First-principles data

When the band of the wag of CH2 bonded to C and N (2 modes per cell) at the reacting site after the step O-H* + SiMe3(NC4H8) → O-SiMe2(NC4H8)* + CH4 on hydroxylated (101) face of α-cristobalite SiO2 with 4.9 OH nm⁻² present as single silanols (1.6 nm² per periodic cell) is calculated with r2SCAN+rVV10 (remark: not checked against measurements; the product may have lower forms), the IR intensity per cell from the dynamic dipole normal to the surface is 2.2 km/mol.

When a 5-atom Ni cluster on the bare RuO2(110) surface (lowest-energy structure found, unreacted with the surface) is calculated with DFT-PBEsol (remark: the same calculation in r2SCAN+rVV10 missed its lab check; includes a change of the slab's own moment; the slab's magnetism may be an artefact), the binding energy per atom relative to isolated adatoms (positive = bound) is 0.78 eV.

When InSb (F-43m) with Be on 1.56% of the In sites (2.3×10²⁰ cm⁻³) (periodic array of neutral dopants, at the undoped r2SCAN+rVV10 lattice, no spin-orbit coupling) is calculated with TASK on r2SCAN geometries (remark: not checked against measurements), the E_VBM − EF of the pure host at equal hole concentration with a homogeneous compensating background charge is 0.134 eV.

When the reaction HI* → H* + I* on Ru(0001) precovered with 1.3 dmbd per nm² (1.59 nm² cell, dmbd: 2,3-dimethylbutadiene) is calculated with r2SCAN+rVV10//rev-vdW-DF2 (remark: the same calculation in rev-vdW-DF2 missed its lab check on clean surfaces' barriers; any barrier to entering the layer is left out), the TS energy vs. gas-phase reactant is -0.67 eV.

When an O atom (neighbours Ga at 1.86 Å (which has 4 O), Ga at 1.90 Å (4 O), Ga at 1.90 Å (4 O)) in amorphous Ga-Zn oxide (Ga:Zn = 1:1) (defect-free, quenched sample 3, 1 eV broadening, energy scale calibrated to ZnO's measured peak) is calculated with r2SCAN with half a core hole (remark: not checked against measurements; a learned potential made the glass), the O K-edge absorption cross section at the 1st of 2 peaks is 1.00 Mb and the maximum cross-section σ_max of O K-edge absorption peak 2 of 2 is 1.50 Mb.

We ran LAK on r2SCAN geometries on a Zn atom (bonded to 3 O; to 4 O without the defect; 1.80 Å from the defect) at an O vacancy with one H 2.5 Å away (charge -1; as H on metal; the missing O was bonded to 2 In and 2 Zn; the metals nearest to the vacant site are In at 1.7 Å, Zn at 1.8 Å, In at 2.1 Å, Zn at 2.3 Å and Ga at 3.4 Å) in a-InGaZnO4 at a low density of 5.24 g/cm³ (remark: such values missed their lab check; a learned potential made the glass; it may ionize in a larger cell; metals trap two of the electrons, and in HSE06 such forms are almost never as stable as charge +1; the sign means little, as η is near 1) and found that its ⁶⁷Zn NMR quadrupolar coupling parameter C_Q is 27.1 MHz.

When a free-standing 1.08 nm thick (100) film of PtAl2 [Fm-3m] (7 atomic layers, both faces Al-terminated) is calculated with PBEsol on rescaled r2SCAN geometries (remark: this method missed its lab check on elements' work functions), the workfunction ϕ is 3.98 eV.

When the etch step (*NH)(*O)SiF2 + HF(g) + NH3(g) → (*NH)SiF3 + *OH + NH3(g) (HF breaking the Si-O back bond, with NH3 as the proton's relay; once the site has reacted with 1 HF) on amorphous Si2N2O with NH2, OH and NH surface densities of 1.7, 3.4 and 3.4 nm⁻², respectively (the Si atom with initial neighbours F 1.58 Å, F 1.60 Å, O 1.62 Å, N 1.68 Å, cleaving its 1.62 Å bond, 1.18 nm² slab cell) is calculated with HSE06-D3(BJ)//r2SCAN+rVV10 (remark: r2SCAN+rVV10 missed its lab check on barriers; a higher saddle may lie on the way; its edge-sharing tetrahedra may be unusually reactive; one patch of a glass that a learned potential made; one site of one small amorphous model; the surface is metastable, as it has a lower form), the E(TS) − E(separated reactants) is 0.26 eV and the Ea,rev (from adsorbed products) is 0.88 eV.

We ran HSE06 on r2SCAN geometries on a metal with a share of the trapped electrons at an O vacancy holding one H (charge -1; with two electrons trapped on metals) in amorphous In-Ga-Zn-O (In:Ga:Zn = 4:2:3) (remark: such values missed their lab check, which had only other elements; a learned potential made the glass; most sites may ionize in a larger cell; some sites include a lasting rearrangement of the glass; most sites are probably less stable than at charge +1) and found that its 27-site mean of the magnitude of C_Q = eQV_zz/h for In-115 where the atom in question is In is 264 MHz, its smallest absolute ¹¹⁵In quadrupole coupling constant C_Q among 27 sites where the atom is In is 131 MHz, its highest absolute value of C_Q(¹¹⁵In) across 27 sites occupied by indium is 478 MHz, its spread (1 s.d.) in the absolute value of the nuclear quadrupole coupling constant C_Q of ¹¹⁵In among 27 sites where the atom is indium is 77 MHz and its mean absolute nuclear quadrupole coupling constant C_Q of indium-115 across the 9 sites with 3 bonded oxygen neighbours is 290 MHz.

We ran r2SCAN+rVV10 on BaTiO3 (perovskite, 8 f.u. cell, 1 La in place of Ba, 1 Sc in place of Ti) (one quasi-random atomic arrangement, vanishing stress tensor, symmetry R3m, pseudo-cubic axes a, b, c from shortest to longest) (remark: not checked against measurements) and found that its lattice constant a is 4.008 angstrom, its lattice constant b is 4.008 angstrom, its unit-cell edge length c is 4.008 angstrom, its Vf.u. is 64.36 Å3, its mean angle subtended at a shared anion by adjacent octahedral cations is 172.5 degrees and its greatest deviation of any interaxial angle from 90° is 0.2 degrees.

When the C_O–Zr_Hf center in monoclinic hafnium oxide [P2_1/c, no. 14] (+1 charge state, spin-1/2, at the O site with 3 Hf neighbors at an average distance of 2.08 Å, near-C1 symmetry) is calculated with DD-PBE0 on HSE06 geometries, the integrated spin density summed over all C sites is 0.71 electrons, the integrated spin density summed over all Hf sites is 0.04 electrons, the integrated spin density summed over all O sites is 0.22 electrons and the integrated spin density summed over all Zr sites is 0.03 electrons.

We ran PBEsol ΔSCF on r2SCAN+rVV10 geometries on a surface Ti atom (bonded to 5 O, and to F of the adsorbate; 0.6 Å below the adsorbate-free surface's top heavy atom) beside reacted SiF4 (split into F3Si (on O and Ti) and F (on Ti)) on pristine anatase TiO2(101) (surface coverage 0.86 nm⁻²) (remark: its lab check passed, but had no case like this; other products may be lower; less sure, as electrons probably drifted into a level that the hole pulls down; less sure for a transition metal in a compound) and found that its Ti 2p3/2 binding energy shift relative to the substrate peak is 0.47 eV.

When the V_Ge–H_i center in Ge (germanium) (charge-state-specific ground-state geometry) is calculated with DD-r2SCAN, the relaxation volume in charge state 0 is -8.8 Å3, the biaxial strain coefficient of the defect formation energy ((001) plane, tensile positive), lowest value over all orientations, charge state 0 is 20 meV/%, the maximum dE_f/dε over defect orientations for biaxial tensile strain in the (001) plane, charge state 0 is 119 meV/%, the minimum ∂E_form/∂ε over orientations, uniaxial tension along [110] with lateral relaxation, charge state 0 is -12 meV/% and the rate of change of the formation energy with uniaxial-stress tensile strain along [110], q = 0, highest value over orientations is 128 meV/%.

When a Hf atom (bonded to 4 O at 2.02 to 2.22 Å and 1 Ti at 3.09 Å; 1.8 Å from the defect's centre; 2.5 Å into the monoclinic HfO2(001) from the electrode's outer plane) at an O vacancy (0.9 Å outside the electrode's outer plane) in a stack of TiN(111)/monoclinic HfO2(001)/TiN(111) capacitor is calculated with LAK ΔSCF on r2SCAN geometries (remark: atoms' shifts narrowly missed their lab check; one small model of the interface; the oxide's binding energies are probably too high), the Hf 4f chemical shift with respect to HfF4 vapour (solid's binding energy from the Fermi level, vapour's from the vacuum level) is -9.32 eV.

We ran DFT-r2SCAN on C diffusion along the Σ17 (410)[001] symmetric tilt grain boundary in fcc Ag (remark: this method missed its lab check) and found that its energy of substitutional C relative to the lowest-energy C configuration there is 0.63 eV and its energy penalty for interstitial occupancy by C relative to its most stable state there is 0.00 eV.

When the Al_Y defect in cubic yttrium oxide [Ia-3, no. 206] (6-fold O-coordinated Y site, mean distance 2.28 Å, total magnetic moment 0 μB for q = 0 and 1 μB for q = -1) is calculated with HISS (remark: such values missed their lab check), the E_abs for electron photoemission to the conduction band from q = -1 (vertical) is 1.78 eV.

When CH2C(CH2)N adsorbed on the NiSi (010) facet terminated by nickel and silicon (b axis shortest, c axis longest) is calculated with optB88-vdW//rev-vdW-DF2 (remark: the same calculation in rev-vdW-DF2 missed its lab check), the formation energy referenced to gas-phase CH4, NH3 and H2 is 2.13 eV.

We ran RPBE on r2SCAN+rVV10 geometries on single Bi atom on freestanding graphene with a H-terminated four-atom hole (one C and its three neighbours), one H on each of 6 rim atoms (remark: the same calculation in r2SCAN+rVV10 missed its lab check) and found that its depth of the deepest binding site below the free-atom energy (positive if bound) is 0.09 eV and its ΔE_min (ref. adatom on pristine sheet) is -0.20 eV.

We ran ωB97M-V//r2SCAN+rVV10 on the reaction O-AlBr2* + H2O → O-AlBr(OH)* + HBr (co-reactant's ligand exchange; following O-H* + AlBr3 → O-AlBr2* + HBr; the grafted Al is bonded to one O and two OH of the surface) on OH-terminated α-Al2O3(0001) with a bridging-OH coverage of 15.3 per nm² (in-plane supercell area 1.37 nm²) (remark: not checked against measurements) and found that its binding energy before reaction (negative if bound) is -0.74 eV.

We ran DFT-HSE06 on substitutional vanadium on the Ga site in GaAs (gallium arsenide) (charge-state-specific ground-state geometry) (remark: a charge isn't stable at this strain) and found that its CTL (0/-1) referenced to the valence band edge, cell volume changed hydrostatically by +1.5% is 1.185 eV and its charge transition level ε(0/-1) relative to the VBM at +2% biaxial strain in the (001) plane, most favorable defect orientation is 0.993 eV.

We ran DFT-r2SCAN on InSb (F-43m) at a substitutional Si doping level of 2.3×10²⁰ cm⁻³ (Sb-site dopant fraction x = 1.56%) (periodic impurity array (q = 0), undoped r2SCAN+rVV10 latt. params., w/o SOC) (remark: not checked against measurements) and found that its dopant scattering strength for holes 0.18 eV from the band edge at scattering vector 0.42 Å⁻¹, as rms matrix element times cell volume is 36 eV Å³.

When an ordered monolayer of the amine C4H11N (R-NH2 → RNH2*, R = butyl) on bare Pd(111) substrate (grafting density 3.81 molecules/nm², 1 per simulation cell) is calculated with BEEF-vdW on rev-vdW-DF2 geometries (remark: this kind of calculation missed its lab check; r2SCAN+rVV10's magnetism here may be an artefact; such changes were mostly too negative), the ΔWF upon coating is -2.63 eV.

When aqueous [SiO(C7H4O3)(OH)2]²⁻ (tetrahedral, singlet, ligand bound by 1 phenolic O; ligand, in any protonation state: salicylate) is calculated with B3LYP-D4/C-PCM with 12 explicit outer waters, the average bond distance between Si and the ligand's phenolic O is 1.677 angstrom, the mean Si–oxo bond distance is 1.579 angstrom, the average silicon–hydroxide bond distance is 1.651 angstrom, the total number of HBs donated to the outer solvating waters is 0.00 and the number of HOH···solute hydrogen bonds from the outer waters is 7.

We ran DFT-r2SCAN on an O atom (bonded to 2 In and 1 Zn; to 3 In and 1 Zn without the defect; 2.89 Å from the defect) at an O vacancy holding one H (charge -1; as H on metal; the missing O was bonded to 1 In and 2 Zn; nearest metals Zn at 1.9 Å, Zn at 2.0 Å, In at 2.4 Å, In at 2.7 Å and Zn at 2.8 Å) in amorphous In-Ga-Zn-O (In:Ga:Zn = 5:1:6) (remark: not checked against measurements; a learned potential made the glass; metals trap two of the electrons, and in HSE06 such forms are almost never as stable as charge +1; without the cell's charged background, about 0.2 eV higher per unit of positive charge; with the core hole its sign may differ) and found that its O 1s XPS binding energy shift (initial-state approximation) referenced to the mean of all O sites in the defect-free film is 0.18 eV and its O 1s binding energy shift without final-state effects, relative to the same atom in the absence of the defect is 0.10 eV.